{"formula": "VAuZn", "sg": "#63", "xc": "r2SCAN", "main component Vzz of the EFG tensor at Au [×10²¹ V/m²]": -16.0, "EFG asymmetry parameter η at the Au site": 0.60}
{"formula": "brannerite-type MgV2O6", "sg": "C2/m", "xc": "r2SCAN", "bandgap pressure coefficient αP [meV/GPa]": -66.1}
{"formula": "CaSn5Te6", "sg": "#12", "xc": "r2SCAN+rVV10", "phonon free energy Fph(100 K) [meV atom⁻¹]": 5}
{"formula": "orthorhombic ZnSb(010)/rhombohedral RbTbS2(10-14)", "xc": "r2SCAN+rVV10 with HSE06 band edges", "remark": "4f levels left out; this method missed its lab check", "conduction band offset ΔEc (positive if lower in the substrate) [eV]": -0.60}
{"formula": "Sc2Ni3Rh3", "sg": "#47", "xc": "r2SCAN+SOC", "MCA constant [MJ/m³]": 0.25, "MAE [meV per magnetic atom]": 0.034, "μ₀H_a [T]": 2.4, "magnetic hardness parameter κ": 2.10, "upper limit of the energy product [kJ/m³]": 14}
{"formula": "SrIr3B2", "sg": "#191", "xc": "r2SCAN", "main component Vzz of the EFG tensor at Ir [×10²¹ V/m²]": 8.26, "EFG asymmetry parameter η at the Ir site": 0.34}
{"formula": "KOsH2Br8", "sg": "P-1", "xc": "r2SCAN+rVV10", "magnitude of e²qQ/h at the Os site [MHz]": 116, "maximum osmium nuclear quadrupole resonance (NQR) frequency [MHz]": 58.9}
{"formula": "BaAu2(SO4)4", "sg": "#12", "case": "for T = 600 K", "xc": "r2SCAN", "median lifetime of the phonons responsible for heat conduction along the easiest heat-flow direction [ps]": 1.7}
{"formula": "rock-salt PbTe", "case": "nitrogen dopant on a tellurium site (N_Te)", "xc": "HSE06", "charge-state transition level (+2/-1) referenced to the VBM [eV]": 0.15, "charge-state transition level (+2/-1) under the CBM [eV]": 1.00}
{"formula": "Sn5(BF4)F9", "sg": "#14", "case": "interstitial fluorine (F_i), in the growth environment that most promotes this defect", "xc": "r2SCAN+rVV10 with HSE06 band edges", "ΔHf (EF = E_VBM + Eg/2) [eV]": 0.45}
{"formula": "CaLaMg", "sg": "#129", "xc": "r2SCAN", "main component Vzz of the EFG tensor at Ca [×10²¹ V/m²]": -0.17, "magnitude of e²qQ/h at the Ca site [MHz]": 0.172, "maximum calcium nuclear quadrupole resonance (NQR) frequency [MHz]": 0.037}
{"formula": "Ba4MgSi2N6", "sg": "#70", "case": "antisite silicon on the magnesium sublattice (Si_Mg), in the growth environment that most promotes this defect", "xc": "r2SCAN with HSE06 band edges", "remark": "further charges may be stable", "E_f(q = +2, EF = E_VBM) [eV]": -0.64}